First-principles data

PBEsol on HSE06 geometries gives C on Si's site next to Ge on Si's site in alpha-quartz SiO2 (P3221) (charge +1, spin 1/2, about C1 symmetry, nucleus: Si with 4 O at 1.61 to 1.62 Å, 3.49 Å from the atom with the most spin) a spin-up minus spin-down electron count in the atom's Voronoi cell of 0.000 electrons. HSE06-D3(BJ)//r²SCAN+rVV10 gives the reaction O-H* + O-HfCl3* → (O)2HfCl2* + HCl (later ligand exchange; following O-H* + HfCl4 → O-HfCl3* + HCl; the grafted Hf is bonded to two O and one OH of the surface; one surface proton has also moved) on monoclinic HfO2(001) with a bridging hydroxyl coverage of 7.6 OH/nm² (1.06 nm² surface cell) (remark: not checked against measurements) a ΔE_rxn (separated products, best site found) of 1.61 eV. DFT-r2SCAN gives an O atom (bonded to 2 In, 1 Ga and 1 Zn at 2.00 to 2.45 Å) in amorphous InGaZnO4 quenched at 270 K/ps (quenched, defect-free, sample ID 8) (remark: such values missed their lab check; a learned potential made the glass) a ¹⁷O quadrupole coupling C_Q (eQV_zz/h) of 2.71 MHz and an asymmetry parameter η of the electric field gradient tensor of 0.68.